Computed values

## N-for-O substitution with extra H near the interface of a-SiO<sub>2</sub> capping a-InGaZnO<sub>4</sub> (model 2), 6.4 Å into the amorphous InGaZnO4 from interface 1
HSE results
remark: one site in one model; a metastable level; the glass itself may hold the carrier; its depth differs with its charge; this method missed its lab check
trap energy E<sub>T</sub> − E<sub>V</sub> for the +1/0 transition, with respect to the a-InGaZnO<sub>4</sub> valence band: 0.60 eV

## Ga-on-Hf substitutional defect near the amorphous HfO<sub>2</sub>/amorphous InGaZnO<sub>4</sub> heterointerface, 5.9 Å into the amorphous HfO2 from interface 2, at a site bonded to 7 O
HSE results
remark: one site in one model; a metastable level; this method missed its lab check
trap energy E<sub>T</sub> − E<sub>V</sub> for the 0/-1 transition, with respect to the a-InGaZnO<sub>4</sub> valence band: 1.08 eV
thermodynamic transition level (0/-1), energy below the conduction band minimum of amorphous InGaZnO<sub>4</sub>: 1.54 eV
trap energy E<sub>T</sub> − E<sub>V</sub> for the 0/-1 transition, with respect to the a-HfO<sub>2</sub> valence band: 0.71 eV
thermodynamic transition level (0/-1), energy below the conduction band minimum of amorphous HfO<sub>2</sub>: 4.85 eV

## carbon substituting for oxygen together with added hydrogen near the amorphous Al<sub>2</sub>O<sub>3</sub>/amorphous InGaZnO<sub>4</sub> interface, 1.2 Å into the amorphous InGaZnO4 from interface 1
TASK results
remark: one site in one model; a metastable level in HSE06; the glass itself may hold the carrier; its depth differs with its charge; the same calculation in HSE06 missed its lab check
trap energy E<sub>T</sub> − E<sub>V</sub> for the 0/-1 transition, with respect to the a-InGaZnO<sub>4</sub> valence band: 1.91 eV